Simulation summary

LAK on r2SCAN geometries run on amorphous Ga-Zn oxide (Ga:Zn = 2:1), O atom (bonded to 2 Ga and 1 Zn; 3.21 Å from the defect) at interstitial H (charge -1; as H on metal; nearest metals Zn at 1.6 Å, Zn at 1.7 Å, Zn at 2.4 Å, Zn at 2.8 Å and Ga at 3.5 Å) (remark: such values missed their lab check; a learned potential made the glass; usually not the lowest form at this charge; includes a lasting rearrangement of the glass) finished: nuclear quadrupole coupling constant C_Q of ¹⁷O = 4.91 MHz
r2SCAN meta-GGA run on amorphous multicomponent oxide with In, Ga and Zn cations in a mole ratio of 1:1:2, O atom (bonded to 4 Zn at 1.91 to 2.01 Å), quenched, defect-free, sample ID 1 (remark: such values missed their lab check; a learned potential made the glass; the sign means little, as η is near 1) finished: nuclear quadrupole coupling constant C_Q of ¹⁷O = 0.62 MHz, η (EFG) = 0.96
HSE06 on r2SCAN geometries run on amorphous multicomponent oxide with In, Ga and Zn cations in a mole ratio of 1:3:6, O atom (bonded to 1 In, 1 Ga and 2 Zn; 2.89 Å from the defect) at an O vacancy holding two H (charge +2; as one H on metal and a hydroxyl; the missing O was bonded to 1 Ga and 3 Zn; nearest metals Ga at 1.8 Å, Zn at 2.1 Å, Zn at 2.3 Å, Zn at 2.8 Å and Zn at 3.3 Å) (remark: such values missed their lab check; a learned potential made the glass; the structure isn't a minimum in HSE06) finished: nuclear quadrupole coupling constant C_Q of ¹⁷O = 3.03 MHz
r2SCAN meta-GGA run on amorphous multicomponent oxide with In, Ga and Zn cations in a mole ratio of 1:3:2, O atom (bonded to 2 In, 1 Ga and 1 Zn; 3.81 Å from the defect) at interstitial H (charge +1; as a hydroxyl; nearest metals Ga at 2.4 Å, In at 2.7 Å, In at 2.7 Å, Ga at 3.0 Å and Zn at 3.3 Å) (remark: such values missed their lab check; a learned potential made the glass) finished: nuclear quadrupole coupling constant C_Q of ¹⁷O = -3.06 MHz, η (EFG) = 0.55
r2SCAN meta-GGA run on amorphous multicomponent oxide with In, Ga and Zn cations in a mole ratio of 3:1:1, O atom (bonded to 2 In, 1 Ga and 1 Zn at 1.84 to 2.23 Å), quenched, defect-free, sample ID 4 (remark: such values missed their lab check; a learned potential made the glass) finished: nuclear quadrupole coupling constant C_Q of ¹⁷O = 2.63 MHz, η (EFG) = 0.78
HSE06 on r2SCAN geometries run on amorphous multicomponent oxide with In, Ga and Zn cations in a mole ratio of 5:1:6, O atom (bonded to 1 In and 3 Zn; 3.69 Å from the defect) at an O vacancy holding one H (charge -1; as H on metal; the missing O was bonded to 2 In and 2 Zn; nearest metals In at 1.6 Å, In at 1.9 Å, In at 2.5 Å, Zn at 2.5 Å and Zn at 2.8 Å) (remark: such values missed their lab check; a learned potential made the glass; it may ionize in a larger cell; metals trap two of the electrons, and in HSE06 such forms are almost never as stable as charge +1; includes a lasting rearrangement of the glass; the sign means little, as η is near 1) finished: nuclear quadrupole coupling constant C_Q of ¹⁷O = 2.00 MHz
r2SCAN meta-GGA run on a-InZnO (In:Zn = 1:2), O atom (bonded to 2 In and 2 Zn; 2.78 Å from the defect) at an O vacancy holding two H (charge +2; as one H on metal and a hydroxyl; the missing O was bonded to 2 In and 2 Zn; nearest metals Zn at 1.9 Å, In at 2.0 Å, In at 2.3 Å, Zn at 3.0 Å and Zn at 3.5 Å) (remark: such values missed their lab check; a learned potential made the glass; the sign means little, as η is near 1) finished: nuclear quadrupole coupling constant C_Q of ¹⁷O = 1.66 MHz, η (EFG) = 0.96
LAK on r2SCAN geometries run on a-InGaO (In:Ga = 3:1), O atom (bonded to 3 In and 1 Ga; 2.93 Å from the defect) at interstitial H (charge -1; as a hydroxyl; nearest metals In at 2.6 Å, Ga at 2.8 Å, Ga at 2.8 Å, In at 2.9 Å and Ga at 3.0 Å) (remark: such values missed their lab check; a learned potential made the glass; it may ionize in a larger cell; metals trap two of the electrons, and in HSE06 such forms are almost never as stable as charge +1) finished: nuclear quadrupole coupling constant C_Q of ¹⁷O = 2.15 MHz